Ti5Ga2Ge (I4/mcm)
functional: r2SCAN
resistivity–mean free path product along the worst axis: 27.6 ×10⁻¹⁶ Ω m²
current spin polarisation P: 33 %

RbTl2MoCl8 (P2/m)
functional: r2SCAN+U+rVV10
m_e* along c: 1.0 m_0
m_e*[010]: 2.2 m_0
effective mass of electrons normal to the (100) plane: 15 m_0

La3Cr2CmV2O12 (Pmm2)
functional: r2SCAN+U
electron effective mass m*: 2.40 m_0

CsBe2SbBr8 (R-3)
functional: r2SCAN+rVV10 shifted to the HSE06 gap
n_o(589 nm): 2.19
real part of the refractive index for E ∥ c at 589 nm: 2.22